DFT results

barium cuprate (BaCuO₂) [P4/nmm] | PBEsol+SOC | magnetic moment per atom 0.06 μB per atom